[r²SCAN+rVV10] α-cristobalite SiO2(101) slab with 4.9 single Si–OH groups per square nanometer of surface, reaction In-O-H* + Zr(NMe2)4 → In-O-Zr(NMe2)3* + HNMe2 (next cycle's ligand exchange; following O-H* + InMe3 → O-InMe2* + CH4 and then O-InMe2* + H2O → O-InMe(OH)* + CH4 and then O-InMe(OH)* + H2O → O-In(OH)2* + CH4; the grafted In is bonded to one O and one OH of the surface), 1.63 nm² cell (remark: the starting surface has a lower form): length of the newly formed Zr–O bond in the product = 1.91 Å
[PBEsol on HSE06 geometries] monoclinic HfO2 in P21/c, Ba on Hf's site next to interstitial Cu, charge 0, spin 1/2, about C1 symmetry, nucleus: O with 1 Cu at 1.90 Å, 2 Hf at 2.02 to 2.13 Å and 1 Ba at 2.46 Å, 1.9 Å from the atom with the most spin: ¹⁷O hyperfine coupling (Axx + Ayy + Azz)/3 = -34.1 MHz, anisotropic ¹⁷O hyperfine coupling constant b (A∥ = a + 2b) = -17.6 MHz, ¹⁷O quadrupolar coupling constant CQ = -4.66 MHz, local spin population from Voronoi analysis = 0.107 electrons